At the r²SCAN ΔSCF on r²SCAN+rVV10 geometries level, a Cl atom (bonded to Ta; Cl-Ta 2.23 Å) of intact adsorbed TaCl5 on Si(100)-(2×1) with the dangling bond of every dimer atom saturated by one F (surface coverage 0.85 nm⁻²) (remark: not checked against measurements) shows an initial-state contribution to the Cl 2p3/2 core-level shift relative to Cl bonded to Ta in gaseous TaCl5, a mean over 5 such atoms of 1.03 eV.